{"formula": "LaYS4", "sg": "P21", "xc": "G0W0 with spin-orbit coupling", "calculated band gap [eV]": 1.25}
{"formula": "Al2Te2S", "sg": "Imm2", "xc": "HSE06 hybrid DFT", "calculated direct gap E_g^dir [eV]": 3.32, "calculated band gap with SOC [eV]": 2.94}
{"formula": "(1 0 0)-oriented CoOs3Si4 surface", "sg": "Im-3m", "xc": "r2SCAN meta-GGA", "γ_surf [J m-2]": 1.54}
{"formula": "SrB2S4", "sg": "R-3", "xc": "DD-RSH-CAM", "bandgap calculated with the DD-RSH-CAM functional [eV]": 4.90}
{"formula": "Cd3(BO3)N", "sg": "R3m", "xc": "DD-r²SCANH with spin-orbit coupling", "smallest vertical gap relative to the band gap E_g, both from DD-r2SCANH [eV]": 1.27}
{"formula": "Sr3Lu2Si3O12", "sg": "Ia-3d", "xc": "r²SCAN+rVV10", "volumetric mass density [g/cm3]": 5.75, "E_hull (compound itself excluded from the hull) [meV/atom]": -6, "cohesion energy [eV atom⁻¹]": 6.66}
{"formula": "Th3MnSi5", "sg": "Imma", "xc": "r2SCAN meta-GGA", "mean atomic volume [Å³ per atom]": 20.6}
{"formula": "Na4Sb2O5", "sg": "P-1", "case": "ion: O, by: vacancy, directions: 1", "xc": "r²SCAN (on a learned potential's structures, which DFT didn't relax again where its forces were small, with any size correction from that potential's own relaxations)", "O vacancy migration barrier along the lowest-energy path [eV]": 0.63}